r2SCAN+rVV10 shifted to the HSE06 gap predicts that Sr3ScSb3 [P21/c] has a principal index of refraction at λ = 589 nm with vibration direction 36° from c of 3.65, a refractive index n at 45° from [100] (λ = 589 nm) of 4.13 and a refractive index n along [010] at λ = 589 nm of 4.26.
r2SCAN predicts that TiNb₃Fe₈ [R3m, #160] has a density of states at the Fermi level of 0.88 per eV per atom.
r2SCAN gives SrTaRuAs₂ [I-4m2, #119] an absolute value of eQV_zz/h at the tantalum nucleus of 1707 MHz, a highest-frequency Ta NQR line of 366 MHz, a Vzz at the Ru nucleus of 10.1 ×10²¹ V/m², an asymmetry parameter of the electric field gradient at Ru of 0.00, an absolute value of eQV_zz/h at the ruthenium nucleus of 112 MHz and a highest-frequency Ru NQR line of 33.7 MHz.
r2SCAN gives VFe₂B₄ [Immm, #71] an elastic constant C11 of 590 GPa, an elastic constant C12 of 133 GPa, an elastic constant C13 of 102 GPa, an elastic constant C22 of 429 GPa, an elastic constant C23 of 110 GPa and an elastic constant C33 of 498 GPa.